We ran r2SCAN on Ag4Si2TeSSe4 (Pmc21) (2 + 2 superlattice) and found that its formation energy is -0.28 eV per atom.
We ran PBEsol on Rb2Pt3Se2S2 (Fmm2) (1 + 1 superlattice) (remark: doubtful) and found that its mean electron effective mass is 0.74 electron masses.
When Zr$_4$MnFeZn$_2$ (P4/mmm) (1 + 1 superlattice) is calculated with MS1, the formation energy is -0.28 eV per atom.
We ran PBEsol on BiSbNb$_2$O$_8$ (Cm) (2 + 2 superlattice) and found that its formation energy is -2.19 eV per atom.
When Ba$_2$CuAgSb$_2$ (P-3m1) (2 + 2 superlattice) is calculated with r2SCAN, the bulk modulus is 46 GPa.
When a free-standing 2D crystal of Co$_2$AsTe$_2$ is calculated with rVV10, the work function is 4.72 eV.
We ran r2SCAN on Fe4CoIr7 (Cmmm) (remark: not the ground state; doubtful) and found that its formation energy is -0.01 eV per atom.
We ran revTPSS on Cs2Cd2PBi (P4mm) (remark: doubtful: it includes the strain energy of another functional's geometry) and found that its formation energy is -0.29 eV per atom.
We ran MACE-MPA-0 (machine-learned potential) on anti-ThCr2Si2-type Gd$_2$BiO$_2$ and found that its formation energy is -2.75 eV per atom.
We ran SCAN on MgCo$_2$Zn$_3$Si$_2$ (P3m1) and found that its density of states within about 0.4 eV of the Fermi level is 0.293 states/eV per atom.
We ran PBEsol+DMFT on Nb6InSn (Pm-3) (1 + 1 superlattice) and found that its largest lasting moment of a d shell in the paramagnet is 0.198 μB, its largest instantaneous moment of a d shell is 1.751 μB and its mass enhancement of the quasiparticles is 1.141.
When PbS$_2$ (Pnnm) is calculated with rSCAN, the median energy of the optical transitions is 3.969 eV.
We ran PBEsol on Cu3In (Pmmn) and found that its volume is 13.6 Å³ per atom.
When a free-standing 2D crystal of Mn$_2$Ga$_2$Se$_5$ (two layers, parallel, Se over a deeper Se) is calculated with LDA (remark: doubtful), the spin polarisation near the Fermi level is -5.05 %.
When AgCuAuI$_2$Br$_2$ (P-4) (2 + 2 superlattice) is calculated with MACE-MPA-0 (machine-learned potential) (remark: doubtful: it relaxed to a cell whose proportions differ from the given one's by over 8%), the shear modulus (Hill average) is 4.58 GPa, the Young's modulus (Hill average) is 12.01 GPa, the Poisson's ratio (Hill average) is 0.311, the longitudinal speed of sound in a polycrystal is 1.725 km/s, the transverse speed of sound in a polycrystal is 0.903 km/s and the elastic Debye temperature is 93.74 K.
When a free-standing 2D crystal of Sc$_2$Se$_3$ (two layers, parallel, Se over Se) is calculated with r2SCAN+D3(BJ), the electron affinity is 4.92 eV.
When HfW$_2$N (P4/nmm) is calculated with HSEsol, the calculated band gap is 0.00 eV.
When SrCaGe2O6 (P4/mmm) (1 + 1 superlattice) is calculated with rigid-ion Morse (force field), the shear modulus (Hill average) is 113.5 GPa, the Young's modulus (Hill average) is 287.9 GPa, the Poisson's ratio (Hill average) is 0.268, the longitudinal speed of sound in a polycrystal is 7.975 km/s, the transverse speed of sound in a polycrystal is 4.487 km/s and the elastic Debye temperature is 671.0 K.
We ran r2SCAN+rVV10 on a sheet of CrSCl (two layers, turned 180°, Cl over Cr) (remark: doubtful) and found that its ionization potential is 7.01 eV.
We ran WC on Zr$_3$Ti$_3$CN$_2$ (P31m) (1 + 1 superlattice) (remark: doubtful: it includes the strain energy of another functional's geometry) and found that its formation energy is -1.09 eV per atom.
When Ag$_2$AsPSe$_2$ (Pmn2$_1$) (2 + 2 superlattice) is calculated with HSE06 (remark: doubtful: the average over energy may be far from the value at the Fermi level itself, and can even change the other way), the density of states within about 0.4 eV of the Fermi level is 0.073 states/eV per atom.
When CuSiAsS (R3m) is calculated with MACE-MPA-0 (machine-learned potential), the bulk modulus is 67 GPa.
When cubic perovskite LaAlO$_3$ is calculated with PBEsol, the median energy of the optical transitions is 8.642 eV.
We ran AM05 on Ta$_2$Pd (P4/nmm) (remark: doubtful: it includes the strain energy of another functional's geometry) and found that its formation energy is -0.26 eV per atom.
We ran SevenNet-0 (machine-learned potential) on Fe$_6$RuIr (P-3m1) (2 + 2 superlattice) and found that its formation energy is -0.08 eV per atom.
When ScTaIr₂Sb₂ (Pmn2₁) is calculated with PET-MAD-S 1.6 (machine-learned potential), the formation energy is -0.84 eV per atom.
We ran HSE06 on Ba$_2$H$_2$O$_2$BrCl (P3m1) (1 + 1 superlattice) and found that its mean electron effective mass is 0.40 electron masses.
We ran rSCAN on ZrS (P6$_3$/mmc) and found that its calculated band gap is 0.00 eV. Experiment gives ZrS (NaCl type, Fm-3m) a band gap of 0 eV (a metal, no gap).
We ran PBEsol on LaPd$_2$SbAs (P4/nmm) and found that its volume is 20.7 Å³ per atom.
We ran r2SCAN on BaEuZn$_4$Si$_3$Ge (Amm2) (1 + 1 superlattice) and found that its net magnetic moment is 0.69 μB per atom.
We ran rev-vdW-DF2 on Ge$_2$BiAsSe$_2$ (Cm) (1 + 1 superlattice) and found that its formation energy is -0.06 eV per atom.
We ran PBEsol on SbP5 (Cm) and found that its formation energy is 0.06 eV per atom.